oxygen vacancy in 2:1:1 amorphous In-Ga-Zn oxide (In:Ga:Zn cation ratio), N = 171 atoms, sample 1
functional: DD-PBE0
remark: a learned potential made the glass; not checked against measurements; corrected for the glass's own relaxation
minimax barrier for long-range diffusion starting at the lowest-energy site, charge state +2: 1.55 eV

oxygen vacancy (V_O) in amorphous indium gallium oxide with In:Ga = 1:5, N = 180 atoms, sample 4
functional: r2SCAN
remark: a learned potential made the glass; not checked against measurements; corrected for the glass's own relaxation
minimax barrier for long-range diffusion starting at the lowest-energy site, charge state +2: 1.15 eV

oxygen vacancy in 4:1:1 amorphous In-Ga-Zn oxide (In:Ga:Zn cation ratio), N = 174 atoms, sample 1
functional: HISS
remark: a learned potential made the glass; not checked against measurements; the highest saddle's energy is only estimated
minimax barrier for long-range diffusion starting at the lowest-energy site, charge state +2: 1.79 eV

O-vacancy defect in a-InGaZnO4 cooled at 3 K ps⁻¹, N = 168 atoms, sample 8
functional: HSE06 (relaxed in HSE06)
remark: a learned potential made the glass; not checked against measurements; corrected for the glass's own relaxation
minimax barrier for long-range diffusion starting at the lowest-energy site, charge state +2: 1.77 eV

oxygen vacancy in 1:1:2 amorphous In-Ga-Zn oxide (In:Ga:Zn cation ratio), N = 162 atoms, sample 8
functional: r2SCAN
remark: a learned potential made the glass; not checked against measurements; corrected for the glass's own relaxation
minimax barrier for long-range diffusion starting at the lowest-energy site, charge state +2: 1.02 eV

interstitial hydrogen in amorphous indium gallium zinc oxide (In:Ga:Zn = 3:1:2), N = 168 atoms, sample 4
functional: DD-PBE0
remark: a learned potential made the glass; the activation energy is too high, to judge by measurements
minimax barrier for long-range diffusion starting at the lowest-energy site, charge state +1: 1.23 eV

interstitial hydrogen in amorphous gallium zinc oxide (Ga:Zn = 1:5), N = 150 atoms, sample 6
functional: HISS
remark: a learned potential made the glass; the activation energy is too high, to judge by measurements
minimax barrier for long-range diffusion starting at the lowest-energy site, charge state +1: 1.62 eV

oxygen vacancy in 4:2:3 amorphous In-Ga-Zn oxide (In:Ga:Zn cation ratio), N = 168 atoms, sample 6
functional: DD-PBE0
remark: a learned potential made the glass; not checked against measurements; corrected for the glass's own relaxation
minimax barrier for long-range diffusion starting at the lowest-energy site, charge state +2: 1.26 eV

oxygen vacancy (V_O) in amorphous indium gallium oxide with In:Ga = 1:2, N = 180 atoms, sample 3
functional: HISS
remark: a learned potential made the glass; not checked against measurements; the highest saddle's energy is only estimated
minimax barrier for long-range diffusion starting at the lowest-energy site, charge state +2: 1.10 eV

interstitial hydrogen in amorphous indium gallium zinc oxide (In:Ga:Zn = 2:3:1), N = 174 atoms, sample 1
functional: HSE06
remark: a learned potential made the glass; the activation energy is too high, to judge by measurements
minimax barrier for long-range diffusion starting at the lowest-energy site, charge state +1: 1.39 eV

oxygen vacancy (V_O) in amorphous indium zinc oxide with In:Zn = 1:1, N = 162 atoms, sample 3
functional: HSE06
remark: a learned potential made the glass; not checked against measurements
minimax barrier for long-range diffusion starting at the lowest-energy site, charge state +2: 1.03 eV

oxygen vacancy in 10:1:1 amorphous In-Ga-Zn oxide (In:Ga:Zn cation ratio), N = 177 atoms, sample 6
functional: DD-PBE0
remark: a learned potential made the glass; not checked against measurements; corrected for the glass's own relaxation
minimax barrier for long-range diffusion starting at the lowest-energy site, charge state +2: 1.04 eV

an O vacancy in amorphous In-Ga-Zn oxide (In:Ga:Zn = 3:2:1), 174-atom sample no. 6
functional: HSE06 (relaxed in HSE06)
remark: a learned potential made the glass; not checked against measurements
minimax barrier for long-range diffusion starting at the lowest-energy site, charge state +2: 1.46 eV

oxygen vacancy in 2:1:2 amorphous In-Ga-Zn oxide (In:Ga:Zn cation ratio), N = 161 atoms, sample 6
functional: DD-PBE0
remark: a learned potential made the glass; not checked against measurements; the highest saddle's energy is only estimated; corrected for the glass's own relaxation
minimax barrier for long-range diffusion starting at the lowest-energy site, charge state +2: 1.66 eV

oxygen vacancy (V_O) in amorphous indium zinc oxide with In:Zn = 1:3, N = 153 atoms, sample 6
functional: DD-PBE0
remark: a learned potential made the glass; not checked against measurements; corrected for the glass's own relaxation
minimax barrier for long-range diffusion starting at the lowest-energy site, charge state +2: 1.51 eV

interstitial H in amorphous In-Ga-Zn oxide (In:Ga:Zn = 1:2:1), mean over samples
functional: r2SCAN
remark: a learned potential made the glass; the activation energy is too high, to judge by measurements
minimax barrier for long-range diffusion starting at the lowest-energy site, charge state +1: 1.39 eV

interstitial hydrogen in amorphous indium zinc oxide (In:Zn = 2:1), N = 168 atoms, sample 3
functional: DD-PBE0
remark: a learned potential made the glass; the activation energy is too high, to judge by measurements
minimax barrier for long-range diffusion starting at the lowest-energy site, charge state +1: 1.75 eV

oxygen vacancy (V_O) in amorphous indium gallium oxide with In:Ga = 1:1, N = 180 atoms, sample 1
functional: HSE06
remark: a learned potential made the glass; not checked against measurements
minimax barrier for long-range diffusion starting at the lowest-energy site, charge state +2: 1.53 eV

oxygen vacancy (V_O) in amorphous gallium zinc oxide with Ga:Zn = 1:1, N = 162 atoms, sample 3
functional: r2SCAN
remark: a learned potential made the glass; not checked against measurements
minimax barrier for long-range diffusion starting at the lowest-energy site, charge state +2: 1.54 eV

interstitial hydrogen in amorphous gallium zinc oxide (Ga:Zn = 2:1), N = 168 atoms, sample 6
functional: DD-PBE0
remark: a learned potential made the glass; the activation energy is too high, to judge by measurements
minimax barrier for long-range diffusion starting at the lowest-energy site, charge state +1: 1.42 eV

interstitial hydrogen in amorphous indium tin oxide (In:Sn = 9:1), N = 153 atoms, sample 5
functional: DD-PBE0
remark: a learned potential made the glass; the activation energy is too high, to judge by measurements
minimax barrier for long-range diffusion starting at the lowest-energy site, charge state +1: 1.08 eV

an O vacancy in amorphous In-Ga-Zn oxide (In:Ga:Zn = 5:1:6), mean over samples
functional: HSE06 (relaxed in HSE06)
remark: a learned potential made the glass; not checked against measurements
minimax barrier for long-range diffusion starting at the lowest-energy site, charge state +2: 1.28 eV

oxygen vacancy in 5:1:3 amorphous In-Ga-Zn oxide (In:Ga:Zn cation ratio), averaged across samples
functional: HSE06 (relaxed in HSE06)
remark: a learned potential made the glass; not checked against measurements
minimax barrier for long-range diffusion starting at the lowest-energy site, charge state +2: 1.43 eV

oxygen vacancy (V_O) in amorphous gallium zinc oxide with Ga:Zn = 5:1, averaged across samples
functional: HISS
remark: a learned potential made the glass; not checked against measurements
minimax barrier for long-range diffusion starting at the lowest-energy site, charge state +2: 1.75 eV

oxygen vacancy (V_O) in amorphous gallium zinc oxide with Ga:Zn = 1:2, N = 156 atoms, sample 7
functional: DD-PBE0
remark: a learned potential made the glass; not checked against measurements; the highest saddle's energy is only estimated; corrected for the glass's own relaxation
minimax barrier for long-range diffusion starting at the lowest-energy site, charge state +2: 1.69 eV

interstitial hydrogen in amorphous indium gallium zinc oxide (In:Ga:Zn = 2:2:1), N = 168 atoms, sample 3
functional: HSE06
remark: a learned potential made the glass; the activation energy is too high, to judge by measurements
minimax barrier for long-range diffusion starting at the lowest-energy site, charge state +1: 1.32 eV

hydrogen interstitial in a-Ga2O3, N = 180 atoms, sample 6
functional: HSE06
remark: a learned potential made the glass; the activation energy is too high, to judge by measurements
minimax barrier for long-range diffusion starting at the lowest-energy site, charge state +1: 1.66 eV

oxygen vacancy (V_O) in a-In2O3, N = 180 atoms, sample 4
functional: DD-PBE0
remark: a learned potential made the glass; not checked against measurements; the highest saddle's energy is only estimated
minimax barrier for long-range diffusion starting at the lowest-energy site, charge state +2: 1.17 eV

an O vacancy in amorphous In-Ga oxide (In:Ga = 2:1), 180-atom sample no. 6
functional: HSE06 (relaxed in HSE06)
remark: a learned potential made the glass; not checked against measurements; corrected for the glass's own relaxation
minimax barrier for long-range diffusion starting at the lowest-energy site, charge state +2: 1.62 eV

interstitial hydrogen in amorphous indium zinc oxide (In:Zn = 5:1), N = 174 atoms, sample 5
functional: HSE06
remark: a learned potential made the glass; the activation energy is too high, to judge by measurements
minimax barrier for long-range diffusion starting at the lowest-energy site, charge state +1: 1.42 eV

oxygen vacancy in 1:4:1 amorphous In-Ga-Zn oxide (In:Ga:Zn cation ratio), N = 174 atoms, sample 7
functional: HISS
remark: a learned potential made the glass; not checked against measurements
minimax barrier for long-range diffusion starting at the lowest-energy site, charge state +2: 1.74 eV

interstitial hydrogen in amorphous indium gallium zinc oxide (In:Ga:Zn = 1:3:2), N = 168 atoms, sample 5
functional: r2SCAN
remark: a learned potential made the glass; the activation energy is too high, to judge by measurements
minimax barrier for long-range diffusion starting at the lowest-energy site, charge state +1: 1.48 eV